Calculated properties

r2SCAN gives 3C-SiC (F-43m) an E(VB) − E(VB−1) of 0.00 eV.

r²SCAN+rVV10 predicts that orthorhombic C8H6Br2O (P212121) has an E(VB) − E(VB−1) of 0.00 eV.

r²SCAN+rVV10 predicts that monoclinic K3BiCl6 (P21/c) has an E(VB) − E(VB−1) of 0.00 eV.

r²SCAN+rVV10 gives triclinic C16H12Cl2O2S (P-1) an E(VB) − E(VB−1) of 0.01 eV.

r²SCAN+rVV10 gives rhombohedral K4NaI5 (R-3m) an E(VB) − E(VB−1) of 0.00 eV.

r²SCAN+rVV10 predicts that orthorhombic Cs2CdI3Cl (Immm) has an E(VB) − E(VB−1) of 0.00 eV.

r2SCAN gives orthorhombic Ca2Al2O5 (Fmmm) an E(VB) − E(VB−1) of 0.58 eV.

r²SCAN+rVV10 gives monoclinic C7H11N3O (P21/m) an E(VB) − E(VB−1) of 0.00 eV.